First-principles data

Within PET-MAD-S 1.6 (machine-learned potential), the calcium palladium hydride Ca2PdH4 (#139) is found to have an average volume per atom of 12.4 Å^3/atom.

Within PBEsol, In2Ga2AsSb3 (#25) (+1% biaxial strain in the (100) plane) is found to have a lowest Γ-point phonon frequency excluding acoustic modes (imaginary reported as negative) of 38.15 cm^-1.

Al3P2As (#156) was studied in WC, where its formation energy equals -0.55 eV/atom.

Within r²SCAN, intermetallic VCr3W2 (#38) (remark: doubtful: the reference from which the result counts may be unsound) is found to have a formation energy of 0.12 eV/atom.

Within LDA, Hf2SiS6 (#162) (remark: doubtful: it includes the strain energy of another functional's geometry) is found to have an E_mix (ref. SiS2 and HfS2, both P-3m1) of 94.83 meV/atom.

Within r²SCAN, intermetallic MgLaRh4 (#216) is found to have a mean density of states in a window of roughly ±0.2 eV centred on E_F of 0.864 states/eV per atom, a Drude plasma energy ħω_p averaged over directions of 4.172 eV and an orientation-averaged ρλ product of 12.13 10⁻¹⁶ Ω m².

Within WC, AlInGa2As3Sb (#38) is found to have an average volume per atom of 25.7 Å^3/atom.

the magnesium mercury zinc sulfide Mg3Hg2ZnS6 (#156) was studied in HISS+SOC, where its average volume per atom equals 22.9 Å^3/atom.

Within LDA, intermetallic LaZnAl3 (#119) is found to have a calculated energy band gap of 0.00 eV.

Within HLE16, Be2TeSe (#65) (remark: doubtful) is found to have an electron band mass of 0.47 mₑ.

Within B3LYP, the magnesium cadmium mercury sulfide Mg3Cd2HgS6 (#156) is found to have a calculated minimum direct band gap of 2.411 eV.

Within SevenNet-l3i5 (machine-learned potential), VWCN (#166) is found to have an elastic stiffness c11 of 449.4 GPa, an elastic stiffness c12 of 430.4 GPa, an elastic stiffness c13 of 351.5 GPa, an elastic stiffness c33 of 583.9 GPa and an elastic stiffness c44 of 23.61 GPa.

Within r²SCAN, SnFe2I6 (C2/m) is found to have a largest single-site spin moment (m_max) of 3.566 Bohr magnetons.

Within r²SCAN, CdSb2PbO6 (#146) is found to have a mass density of 6.591 g cm⁻³, an average nearest-neighbor distance of 2.035 angstrom, a unit-cell parameter a of 6.056 angstrom, a c of 15.69 angstrom and a ⟨d_NN⟩ (Sb site, 6-fold coordination) of 2.512 angstrom.

the magnesium yttrium carbide MgY3C (#221) was studied in LAK, where its mean density of states in a window of roughly ±0.2 eV centred on E_F equals 1.022 states/eV per atom.

Within PET-OMAD-S (machine-learned potential), the cesium rubidium sulfide CsRbS (#194) is found to have a Hill-averaged shear modulus G_H of 12.33 GPa, a modulus of elasticity (Hill average) of 30.48 GPa, an elastic stiffness c11 of 41.63 GPa, an elastic stiffness c12 of 23.96 GPa, an elastic stiffness c13 of 9.15 GPa and an elastic stiffness c33 of 21.87 GPa.

yavapaiite-type SrGeP2O8 (#12) was studied in r²SCAN+D3(BJ), where its lowest Γ-point phonon frequency excluding acoustic modes (imaginary reported as negative) equals 62.45 cm^-1, its average high-frequency dielectric constant equals 2.817 and its direction-averaged n(0) equals 1.679.

FeF4 (Cmmm) (+1.5% uniaxial strain along [100], other dimensions held) was studied in LC-ωPBE (remark: not the ground state), where its largest single-site spin moment (m_max) equals 3.247 Bohr magnetons.

Within r²SCAN, wurtzite SiGe (#186) is found to have an average volume per atom of 21.3 Å^3/atom.

the tantalum nitride Ta4N3 (#139) (+2.4% uniaxial strain along [001], other dimensions held) was studied in HSE06 (remark: without LO-TO splitting), where its highest-frequency Γ mode without LO–TO splitting equals 574 cm^-1.

Within HSE06, Cd2GaPN4 (#31) is found to have a calculated minimum direct band gap of 2.042 eV and a hole effective mass (harmonic mean over directions) of 1.226 mₑ.

Within PET-MAD-S 1.6 (machine-learned potential), BeAg2GeS4 (I-4) is found to have a formation energy of -0.57 eV/atom.

Within HSE06, Y2Sc2Si2N (#139) is found to have a mean density of states in a window of roughly ±0.2 eV centred on E_F of 0.578 states/eV per atom.

Within PBEsol, the scandium indium aluminum nitride ScInAl2N4 (#12) is found to have a static k value of 31.4.